At the LDA level, NiCuAl4 [C2/m] shows a formation energy of -0.21 eV/atom. According to PBEsol, ordered Mg0.25Cd0.25Hg0.5Se [#156] has a formation energy of -0.54 eV/atom. According to PBEsol, Ag3Hf5 [#123] has a formation energy of -0.09 eV/atom. At the r²SCAN level, WMnMg2O6 [#14] (remark: doubtful: it includes the strain energy of another functional's geometry) shows a formation energy of -2.54 eV/atom.